First-principles data

Crystal; Symmetry; Case; Theory; a-axis ρ₀λ figure of merit in the constant-mean-free-path approximation [×10⁻¹⁶ Ω m²]; Product of bulk resistivity and electron mean free path for current along b, with constant mean free path [×10⁻¹⁶ Ω m²]; ρ₀λ product along c (constant mean free path approximation) [×10⁻¹⁶ Ω m²]; Resistivity-mean free path product ρλ in the constant-λ approximation (from the orientationally averaged conductivity) [×10⁻¹⁶ Ω m²]
SrPdCd2; Cmcm; r2SCAN structure, axes a < c < b; HSE06 hybrid DFT; 14.3; 24.7; 11.1; 15.0